Computed values

Task: estimate the r2SCAN result for AgPt2Ga (I4/mmm) (on the lattice of MgPt2Ga).
Answer: basal-plane ρλ 13.12 10⁻¹⁶ Ω m² and ρ_0 × λ (∥ c) 7.975 10⁻¹⁶ Ω m²

Task: estimate the PBEsol result for RbMgBi (P4/nmm).
Answer: CBM effective mass 0.06 mₑ

Q: What does vdW-DF3-opt1 give for BiRh4Sb3Zr4 (P-43m, cubic)?
A: The cell volume per atom is 21 Å³/atom.

Q: What does PBEsol give for Al2TiW2 (P4/mbm, tetragonal) (remark: without LO-TO splitting)?
A: The highest-frequency Γ mode without LO–TO splitting is 516 cm^-1.

Q: What does HLE17 give for NaBO2 (sodium metaborate) (I-42d, tetragonal)?
A: The CBM effective mass is 0.58 mₑ.

Task: estimate the TPSS result for ZrN (zirconium nitride) (P-62m, hexagonal).
Answer: electronic density of states near the Fermi level (within about 0.2 eV) 0.694 states/eV per atom

Task: estimate the vdW-DF result for Co3IrSb4Se3Te (R3, rhombohedral).
Answer: hole effective mass (harmonic mean over directions) 0.397 mₑ

Q: What does PBEsol+DMFT give for ordered SrMnSn0.25Ge0.75 (I4mm, tetragonal) (remark: not the ground state)?
A: The calculated band gap is 0.0 eV.

Q: What does PBEsol give for Mg4NiRh (Cmmm, orthorhombic)?
A: The formation enthalpy is -0.2 eV atom⁻¹.

Q: What does BLYP+SOC give for F3K2Na (I4/mmm, tetragonal) (remark: doubtful: it includes the strain energy of another functional's geometry)?
A: The formation enthalpy is -2.8 eV atom⁻¹.

Q: What does r2SCAN give for Au2Ni (I4/mmm, tetragonal)?
A: The min. optical phonon freq. at Γ (imag. as negative) is 82.66 cm^-1.

Q: What does r2SCAN+D3(BJ) give for InNbO3 (R3m)?
A: The cell volume per atom is 14 Å³/atom.

Q: What does HSE06 give for Ag2LuSe6Sr2Y (Cm, monoclinic) (remark: doubtful: it includes the strain energy of another functional's geometry)?
A: The E_mix (ref. SrYAgSe3 and SrLuAgSe3, both C2/m) is -0.004 meV per atom.

Q: What does PBEsol give for ordered Hg0.2Zn0.8S0.2Te0.8 (R3m, rhombohedral) (-0.5% uniaxial strain along [1-100]) (remark: without LO-TO splitting)?
A: The highest-frequency Γ mode without LO–TO splitting is 302 cm^-1.

Q: What does LDA (VWN) give for ordered Sn0.25Ge0.75Te (R3m, rhombohedral) (remark: doubtful: it includes the strain energy of another functional's geometry)?
A: The E_mix (ref. GeTe and SnTe, both R3m) is 21.79 meV per atom.

Task: estimate the r2SCAN+SOC result for MgPb3S5Sn (R3m, rhombohedral) (-1.2% uniaxial strain along [0001]).
Answer: cell volume per atom 24 Å³/atom

Q: What does HSE06 give for Rh7W (Fm-3m, cubic)?
A: The min. optical phonon freq. at Γ (imag. as negative) is 90.91 cm^-1.

Task: estimate the r2SCAN result for Nb2VZn (P4/mmm, tetragonal).
Answer: formation enthalpy 0.0 eV atom⁻¹

Q: What does r2SCAN give for ordered BeZn1.5Cd0.5Te3 (P1, triclinic)?
A: The CBM effective mass is 0.17 mₑ.

Task: estimate the HSE06 result for Ga7N3Sb4 (R3, rhombohedral).
Answer: calculated band gap 0.5 eV

Q: What does HSE06 give for BBr2MgO3TlZn (R3, rhombohedral)?
A: The calculated band gap is 4.4 eV.

Q: What does PBEsol give for ordered Cd0.75Zn0.25Te (P3m1, trigonal)?
A: The formation enthalpy is -0.4 eV atom⁻¹.

Q: What does HSE06 give for Pb2Zn2S3Se (P3m1) (remark: without LO-TO splitting)?
A: The highest-frequency Γ mode without LO–TO splitting is 308 cm^-1.

Q: What does evGW0@r2SCAN give for scheelite-type BaWO4 (I41/a) (-1% biaxial strain in the (001) plane)?
A: The calculated band gap is 7.5 eV.